{"compound": "GaCd₂AgTe₄", "space_group": "No. 121", "method": "MACE-MPA-0 (machine-learned potential)", "elastic constant C44 [GPa]": 18.70, "Poisson's ratio (Hill average)": 0.334, "longitudinal speed of sound in a polycrystal [km/s]": 3.051, "transverse speed of sound in a polycrystal [km/s]": 1.525, "elastic Debye temperature [K]": 156.7}
{"compound": "RhFeO₄", "space_group": "No. 44", "method": "MACE-MPA-0 (machine-learned potential)", "volume [Å³ per atom]": 10.8}
{"compound": "ordered K₀.₅Li₀.₅NbSe₃", "space_group": "No. 146", "method": "SevenNet-0 (machine-learned potential)", "volume [Å³ per atom]": 29.0}
{"compound": "Ba3SiBr2", "space_group": "Immm", "method": "PET-OMat-S (machine-learned potential)", "energy of formation [eV per atom]": -1.37}